Sb2O5 in P42/mnm
functional: the study of doping limits (r2SCAN, against HSE06's band edges)
p-type doping limit above the valence-band top: 1.67 eV

Li₃TaSe₄ in I4̄3m
functional: the study of doping limits (r2SCAN, against HSE06's band edges)
p-type doping limit above the valence-band top: 0.29 eV
n-type doping limit below the conduction-band bottom: 0.57 eV
lower doping limit: 0.29 eV

InGaTeO₆ in P321
functional: the study of doping limits (r2SCAN, against HSE06's band edges)
p-type doping limit above the valence-band top: 1.65 eV
n-type doping limit below the conduction-band bottom: -0.77 eV

ordered CaTe₀.₅Se₀.₅ in Pmmn
functional: the study of doping limits (r2SCAN+rVV10, against HSE06's band edges)
p-type doping limit above the valence-band top: -0.64 eV
n-type doping limit below the conduction-band bottom: -1.16 eV
higher doping limit: -0.64 eV

KCuGeS₃ in P222₁
functional: the study of doping limits (r2SCAN, against HSE06's band edges)
p-type doping limit above the valence-band top: 0.21 eV
n-type doping limit below the conduction-band bottom: 0.73 eV

Nd₂CdTe₄ in Fd3̄m
functional: the study of doping limits (r2SCAN, against HSE06's band edges)
p-type doping limit above the valence-band top: 0.26 eV
n-type doping limit below the conduction-band bottom: -1.01 eV

Mg₂ScSbN₄ in P2/c
functional: the study of doping limits (r2SCAN+rVV10, against HSE06's band edges)
p-type doping limit above the valence-band top: 1.11 eV
n-type doping limit below the conduction-band bottom: 2.16 eV
lower doping limit: 1.11 eV

BaGaAlSe₄ in I222
functional: the study of doping limits (r2SCAN, against HSE06's band edges)
p-type doping limit above the valence-band top: 0.64 eV
n-type doping limit below the conduction-band bottom: 0.44 eV

NaInGeSe4 in I-4
functional: the study of doping limits (r2SCAN+rVV10, against HSE06's band edges)
p-type doping limit above the valence-band top: 0.90 eV
n-type doping limit below the conduction-band bottom: 0.85 eV
lower doping limit: 0.85 eV

B₃As₂P in Cmc2₁
functional: the study of doping limits (r2SCAN, against HSE06's band edges)
p-type doping limit above the valence-band top: -1.22 eV
n-type doping limit below the conduction-band bottom: -0.06 eV

Ir2SbAsS2 in R3
functional: the study of doping limits (r2SCAN+rVV10, against HSE06's band edges)
p-type doping limit above the valence-band top: 0.15 eV
n-type doping limit below the conduction-band bottom: -0.12 eV
higher doping limit: 0.15 eV

Ag₂HgSiS₄ in Pc
functional: the study of doping limits (r2SCAN, against HSE06's band edges)
p-type doping limit above the valence-band top: 0.46 eV
n-type doping limit below the conduction-band bottom: 0.69 eV
lower doping limit: 0.46 eV

Li₃Ga₄AsTe₆ in R3
functional: the study of doping limits (r2SCAN, against HSE06's band edges)
p-type doping limit above the valence-band top: 0.59 eV
n-type doping limit below the conduction-band bottom: 0.29 eV
lower doping limit: 0.29 eV

RbPb₂Br₅ in I4/mcm
functional: the study of doping limits (r2SCAN+rVV10, against HSE06's band edges)
p-type doping limit above the valence-band top: 0.38 eV
n-type doping limit below the conduction-band bottom: 0.88 eV

InGaTeSe in Pnma
functional: the study of doping limits (r2SCAN+rVV10, against HSE06's band edges)
p-type doping limit above the valence-band top: -0.73 eV
n-type doping limit below the conduction-band bottom: -0.20 eV

ZnAl₄SiAs₆ in I4̄2d
functional: the study of doping limits (r2SCAN, against HSE06's band edges)
p-type doping limit above the valence-band top: 0.28 eV
n-type doping limit below the conduction-band bottom: 0.77 eV
lower doping limit: 0.28 eV

ZrAl₄C₄ in P3̄m1
functional: the study of doping limits (r2SCAN, against HSE06's band edges)
p-type doping limit above the valence-band top: 0.18 eV
n-type doping limit below the conduction-band bottom: -1.47 eV

K₂PdTe₂ in Immm
functional: the study of doping limits (r2SCAN+rVV10, against HSE06's band edges)
p-type doping limit above the valence-band top: -0.87 eV
n-type doping limit below the conduction-band bottom: -0.58 eV

Li₂GeI₂Br₂ in R3̄m
functional: the study of doping limits (r2SCAN+rVV10, against HSE06's band edges)
p-type doping limit above the valence-band top: 0.34 eV
n-type doping limit below the conduction-band bottom: 1.44 eV
lower doping limit: 0.34 eV

B₂AsP in Pna2₁
functional: the study of doping limits (r2SCAN, against HSE06's band edges)
p-type doping limit above the valence-band top: -1.18 eV
n-type doping limit below the conduction-band bottom: -0.15 eV

LiZn₆Al₁₇Te₃₂ in P4̄
functional: the study of doping limits (r2SCAN, against HSE06's band edges)
p-type doping limit above the valence-band top: 0.81 eV
n-type doping limit below the conduction-band bottom: 0.99 eV
lower doping limit: 0.81 eV

LiCu₂SbO₄ in C2/c
functional: the study of doping limits (r2SCAN, against HSE06's band edges)
p-type doping limit above the valence-band top: -0.13 eV
n-type doping limit below the conduction-band bottom: -0.15 eV

La₂Se₃ in Pnma
functional: the study of doping limits (r2SCAN, against HSE06's band edges)
p-type doping limit above the valence-band top: -0.03 eV
n-type doping limit below the conduction-band bottom: -1.27 eV

ordered GaSe₀.₅S₀.₅ in R3m
functional: the study of doping limits (r2SCAN+rVV10, against HSE06's band edges)
p-type doping limit above the valence-band top: -0.64 eV
n-type doping limit below the conduction-band bottom: -0.09 eV
higher doping limit: -0.09 eV

HfSn₂O₆ in Pmma
functional: the study of doping limits (r2SCAN, against HSE06's band edges)
p-type doping limit above the valence-band top: 0.75 eV

NbRuAs in F4̄3m
functional: the study of doping limits (r2SCAN, against HSE06's band edges)
p-type doping limit above the valence-band top: -0.21 eV
n-type doping limit below the conduction-band bottom: -0.39 eV

Na6Mg3Si4Se12 in P2
functional: the study of doping limits (r2SCAN+rVV10, against HSE06's band edges)
p-type doping limit above the valence-band top: 1.28 eV
n-type doping limit below the conduction-band bottom: 1.53 eV
lower doping limit: 1.28 eV

CsAuTe in Pmma
functional: the study of doping limits (r2SCAN, against HSE06's band edges)
p-type doping limit above the valence-band top: -0.04 eV
n-type doping limit below the conduction-band bottom: 0.32 eV
lower doping limit: -0.04 eV

WZ GaAs
functional: the study of doping limits (r2SCAN+rVV10, against HSE06's band edges)
p-type doping limit above the valence-band top: -1.08 eV
n-type doping limit below the conduction-band bottom: -0.13 eV

MgB₂C₂ in Cmce
functional: the study of doping limits (r2SCAN, against HSE06's band edges)
p-type doping limit above the valence-band top: 0.47 eV
n-type doping limit below the conduction-band bottom: -0.33 eV

LiSbO₂ in C2/c
functional: the study of doping limits (r2SCAN+rVV10, against HSE06's band edges)
p-type doping limit above the valence-band top: 0.67 eV
n-type doping limit below the conduction-band bottom: 0.82 eV
lower doping limit: 0.67 eV

In₈AlAs₉ in I4̄m2
functional: the study of doping limits (r2SCAN+rVV10, against HSE06's band edges)
p-type doping limit above the valence-band top: -0.44 eV
n-type doping limit below the conduction-band bottom: -1.02 eV